Simulation summary

PBEsol gives ScPd₄AlGa₂ (P4/mmm) a mean atomic volume of 14.9 Å^3/atom.

PBEsol gives 2H-YCuO2 (P63/mmc) (-1% biaxial strain in the (0001) plane) a mean atomic volume of 14.8 Å^3/atom.

PBEsol predicts that TaNbC (Cm) has a mean atomic volume of 13.7 Å^3/atom.

PET-MAD-S 1.6 (machine-learned potential) gives Fr₃CsBr₄Cl₄ (Amm2) a mean atomic volume of 40.9 Å^3/atom.